Simulation summary

formula & symmetry & system & theory & remark & isotropic part of the ²⁹Si hyperfine tensor [MHz] & A$_{dip}$(²⁹Si) (A∥ = A$_{iso}$ + 2A_dip) [MHz] \\
\hline
4H-silicon carbide & - & complex formed by interstitial nitrogen and interstitial carbon, 4H polytype, charge 0, spin 1/2, about C1 symmetry, nucleus: Si with 4 C at 1.84 to 1.89 Å, 2.75 Å from the atom with the most spin & HSE06 hybrid DFT & this charge is never the stable one; the isotropic part lacks core polarization & -102 & -7.07 \\
diamond cubic Si & Fd-3m & Cd on Si's site, charge +1, spin 3/2, about Td symmetry, nucleus: Si with 4 Si at 2.33 to 2.36 Å, 3.89 Å from the atom with the most spin, mean of 12 alike & HSE06 hybrid DFT & the isotropic part lacks core polarization & 1.04 & -1.21 \\
α-quartz silica & - & complex formed by a fluorine atom occupying an oxygen lattice site and an arsenic atom occupying a silicon lattice site, charge +1, spin 1/2, about C1 symmetry, nucleus: Si with 4 O at 1.59 to 1.67 Å, 3.02 Å from the atom with the most spin & r²SCAN on HSE06 geometries & this charge is never the stable one; the isotropic part lacks core polarization & 5.88 & 0.29 \\
β-Si3N4 & P63/m & Mn on Si's site, charge -1, spin 2, about Cs symmetry, nucleus: Si with 4 N at 1.69 to 1.74 Å, 3.04 Å from the atom with the most spin & PBEsol on HSE06 geometries & the isotropic part lacks core polarization & -6.67 & -0.62 \\